Within r2SCAN, KLiSiS3 (No. 14) is found to have a density ρ of 1.89 g/cc, an energy relative to competing phases of 60 meV per atom and a cohesive energy E_c of 3.87 eV per atom.